Computed values

crystal	symmetry	system	theory	remark	result
Ta5N6	P6_3/mcm	Na_{i} migration	optB86b-vdW on r2SCAN geometries	not checked against measurements; a lower path may be missing; may be a little too low, as the path may rely on the cell's periodic images	migration barrier (within the (001) plane) 5.06 eV; upper bound on the migration barrier (in all three dimensions) 8.46 eV; solution energy at the highest saddle (against bulk Na) 5.43 eV
bixbyite indium sesquioxide	-	substitutional Cd impurity at the In site (Cd_{In}), charge +1, spin 1, on the In site with 6 O at a mean 2.19 Å, about C2 symmetry, nucleus: O with 3 In at 2.16 to 2.19 Å and 1 Cd at 2.25 Å, 2.84 Å from the atom with the most spin, mean of 2 alike	r2SCAN on HSE06 geometries	a lower, rearranged state exists; in a test radical the isotropic part was over 25% off the all-electron value	isotropic ¹⁷O hyperfine coupling a -8.88 MHz; axial ¹⁷O hyperfine coupling b (A∥ = a + 2b) -11.4 MHz
zinc-blende gallium(III) arsenide	F-43m	substitutional Na impurity at the Ga site (Na_{Ga}), charge -1, spin 1/2, about C3v symmetry, nucleus: Ga with 4 As at 2.41 to 2.47 Å, 6.71 Å from the atom with the most spin, mean of 3 alike	DD-PBE0 on HSE06 geometries	the isotropic part lacks core polarization	isotropic ⁶⁹Ga hyperfine coupling a 0.74 MHz; axial ⁶⁹Ga hyperfine coupling b (A∥ = a + 2b) 1.76 MHz
dipalladium silicide (Pd2Si)	P-62m	Cu_{i} migration	RPBE on r2SCAN geometries	not checked against measurements; the whole cell distorts, so it may depend on the cell's size; a lower path may be missing	migration barrier (within the (001) plane) 1.64 eV; migration barrier (in all three dimensions) 2.83 eV; solution energy at the highest saddle (against bulk Cu) 1.91 eV